{"compound": "substitutional nitrogen (N_O) with additional hydrogen near the a-SiO₂/a-InGaZnO₄ heterointerface", "system": "1.3 angstroms inside the InGaZnO₄ (amorphous) from interface 1", "method": "TASK", "remark": "one site in one model; shallow levels aren't counted; the passivant doesn't stay bonded at the defect; includes a wider rearrangement of the stack; a more oxidized form may be more stable", "most stable defect charge state with the Fermi energy at the amorphous InGaZnO₄ valence-band edge [e]": 6, "stable defect charge for the Fermi level at the bottom of the conduction band of amorphous InGaZnO₄ [e]": 0.00}
{"compound": "carbon on the oxygen site near the interface of a-Al₂O₃ on a-InGaZnO₄", "system": "1.2 angstroms inside the InGaZnO₄ (amorphous) from interface 1", "method": "HISS", "remark": "one site in one model; shallow levels aren't counted; includes a wider rearrangement of the stack; its depth differs with its charge", "most stable defect charge state with the Fermi energy at the amorphous InGaZnO₄ valence-band edge [e]": 6, "stable defect charge for the Fermi level at the bottom of the conduction band of amorphous InGaZnO₄ [e]": 4}